Computed values

Q: What does DD-r²SCAN give for interstitial Hf in monoclinic HfO2 (P21/c) (net spin 1 μB at charge +1 and 0 μB at charge 0, in a metastable form at charge 0) (remark: the host also self-traps holes; such values missed their lab check)?
A: The vertical transition energy for radiative hole capture, initial charge state 0 is 4.68 eV and the E_abs for hole photoemission to the valence band from q = +1 (vertical) is 6.15 eV.

Q: What does HSE06 give for a platinum substitutional (PtSi) in diamond cubic silicon (Fd3̄m, #227) (total spin moment of 1 μB in the +1 charge state and 0 μB in the 0 charge state) (remark: the spin is unsure; such energies were too low in their lab check)?
A: The vertical photoluminescence energy for electron capture at charge +1 is 0.63 eV, the vertical photoionization energy for electron emission from charge state 0 is 0.96 eV, the vertical transition energy for radiative hole capture, initial charge state 0 is 0.18 eV and the E_abs for hole photoemission to the valence band from q = +1 (vertical) is 0.51 eV.

Q: What does DD-r²SCAN give for Sb on Si's site in β-Si3N4 (P63/m) (net spin 0 μB at charge -1 and 1 μB at charge -2) (remark: it has rearranged away from the named sites; such values missed their lab check)?
A: The vertical photoluminescence energy for electron capture at charge -1 is 0.26 eV, the vertical photoionization energy for electron emission from charge state -2 is 2.44 eV, the vertical transition energy for radiative hole capture, initial charge state -2 is 4.51 eV and the E_abs for hole photoemission to the valence band from q = -1 (vertical) is 6.69 eV.